DFT results

TiAgZn2 [Fm-3m, #225]; hybrid DFT (HSE06); mean atomic volume: 15.5 A^3/atom
BaAlAsPO8 [P3m1, #156], shear strain of +3.6% between the [1-100] and [0001] directions; PET-OMAD-S (machine-learned potential); strain energy: 1.467 meV per atom; shear stress component: 0.903 GPa
Rb2Cu6SnGe [R3m, #160]; DFT (r2SCAN); calculated VBM–CBM gap: 0.00 eV
NiAuCu2In8 [I4/mmm]; hybrid DFT (HSE06); C44: 39.82 GPa; ν_VRH: 0.295; longitudinal sound velocity v_l (polycrystalline): 3.702 km/s; isotropic aggregate V_S: 1.997 km/s; elastic Debye temperature θ_D: 239.2 K
Sn2TiSSe5 [P3m1, #156]; rVV10 (remark: doubtful: the gap is so narrow that the bands may be crossed or inverted); calculated VBM–CBM gap: 0.12 eV
Li3YAs2 [P-3m1]; SevenNet-l3i5 (machine-learned potential); C44: 37.86 GPa; ν_VRH: 0.236; longitudinal sound velocity v_l (polycrystalline): 5.039 km/s; isotropic aggregate V_S: 2.962 km/s; elastic Debye temperature θ_D: 375.3 K
CuCr5Se8 [F-43m, #216], +2.4% biaxial strain parallel to (001); DFT (PBEsol); calculated VBM–CBM gap: 0.00 eV
MnFe8Pt2Pd [Amm2, #38]; r2SCAN+rVV10 (remark: not the ground state; doubtful: it includes the strain energy of another functional's geometry); formation energy per atom: -0.12 eV per atom
Al3B3N3SbP2 [P31m, #157]; DFT (r2SCAN); median optical excitation energy: 5.845 eV
LaY2Co2B2O3 [I4/mmm, #139], (001) in-plane biaxial strain of +1%, no out-of-plane cell relaxation; DFT (PBEsol); calculated VBM–CBM gap: 0.00 eV
B4NP2As [P3m1, #156], external pressure of 5 GPa; SG4; mean atomic volume: 10.3 A^3/atom
carbon tetrabromide [I-42m, #121], external pressure of 3 GPa; rVV10; directional harmonic mean hole mass ⟨1/m_h*⟩⁻¹: 0.960 m_0
C15b Laves phase MgCu4Sn; vdW-DF-cx; near-Fermi-level density of states (DOS, window half-width ≈ 0.2 eV): 0.144 states/eV per atom
LuZr4TiGe4 [P4/m, #83]; hybrid DFT (HSE06); near-Fermi-level density of states (DOS, window half-width ≈ 0.2 eV): 0.645 states/eV per atom; Hill shear modulus: 77.28 GPa; aggregate Young's modulus Y (VRH): 192.2 GPa; C11: 216.6 GPa; C12: 90.68 GPa; C13: 75.28 GPa
Ti8Ru3Ag [P4/mmm, #123]; DFT (PBEsol); bulk modulus K: 159 GPa
K4CuCl5 [R3m, #160]; DFT (r2SCAN); calculated VBM–CBM gap: 1.44 eV
β-oxygen [R-3m, #166]; Hartree-Fock; net spin moment: 1.00 μB per atom
B1 chromium monocarbide, (001) in-plane biaxial strain of -3%, no out-of-plane cell relaxation; DFT (PBEsol); lowest Γ-point phonon frequency excluding acoustic modes (imaginary reported as negative): 470.7 cm^-1
Sc5Cu4Al [P4/mmm, #123], uniaxial strain ∥ [100]: +4.5%; SG4; near-Fermi-level density of states (DOS, window half-width ≈ 0.2 eV): 0.722 states/eV per atom; strain energy: 7.842 meV per atom; σ_uniaxial (tensile > 0): 3.143 GPa
MoNi7 [Fm-3m, #225]; DFT (PBEsol) (remark: doubtful: the average over energy may be far from the value at the Fermi level itself, and can even change the other way); near-Fermi-level density of states (DOS, window half-width ≈ 0.2 eV): 1.294 states/eV per atom
BaCaSnO4 [Cmc2_1, #36], constrained to the BaSrSnO4 lattice; GW (G0W0@HSE06); calculated direct band gap: 4.932 eV
ScIn2SiTe2 [C2/c, #15], external pressure of 1 GPa; DFT (PBEsol); near-Fermi-level density of states (DOS, window half-width ≈ 0.4 eV): 0.382 states/eV per atom
PPbF7 [P-1, #2]; HISS; calculated VBM–CBM gap: 7.89 eV
Li2HgSiS2Se2 [Ama2, #40]; DFT (r2SCAN); ΔE vs. Fmm2 order: 14.25 meV per atom
MgCd2Zn3Te6 [Pmm2, #25]; DFT (r2SCAN); mean atomic volume: 31.6 A^3/atom
KVHFCl2 [Pmmm, #47]; DFT (PBEsol); mean atomic volume: 18.8 A^3/atom
HfZrSi2As2 [P4mm, #99]; RPA@r2SCAN; formation energy per atom: -0.73 eV per atom
Co4Sb4SeS3 [R3, #146], constrained to the Ir4Sb4SeS3 lattice; hybrid DFT (HSE06); calculated VBM–CBM gap: 1.32 eV
Zn3Hg2S4Se [I-4m2]; DFT-LDA; directional harmonic mean hole mass ⟨1/m_h*⟩⁻¹: 0.230 m_0
Sc3PTe2 [C2/c]; DFT (r2SCAN); formation energy per atom: -1.46 eV per atom
W2Pt2AlCu [P2_1/m, #11], -2% biaxial strain parallel to (001); DFT (PBEsol); mean atomic volume: 14.3 A^3/atom
Pd3Cd7 [Im-3m], on the lattice of Pd3Ga7; DFT (r2SCAN); average distance from each atom to its closest neighbor: 2.582 Å; Cd-site bond distance averaged over the first neighbor shell: 2.678 Å